Computed values

When the gas-phase dissociative ionization e⁻ + Hf(CH2tBu)Cl3 → HfCl3⁺ + CH2tBu + 2 e⁻ is calculated with r2SCAN-D4//ωB97X-D3(BJ) (remark: not checked against measurements), the thermochemical threshold energy at 0 K is 10.84 eV.

When electron-impact ion-pair formation from gas-phase SbOF giving SbF⁺ and O⁻ is calculated with B2GP-PLYP-D3(BJ)//ωB97X-D3(BJ) (remark: not checked against measurements), the thermochemical threshold energy at 0 K is 11.95 eV.

We ran CCSD(T)//ωB97X-D3(BJ) on electron-impact ion-pair formation from gas-phase WBr3 giving WBr2⁺ and Br⁻ (remark: not checked against measurements) and found that its thermochemical threshold energy at 0 K is 8.31 eV.

When the polar dissociation of an isolated TiCl4(CO) molecule to TiCl4⁻ and CO⁺ by electron impact is calculated with PBE0-D3(BJ)//ωB97X-D3(BJ) (remark: not checked against measurements), the thermochemical threshold energy at 0 K is 11.18 eV.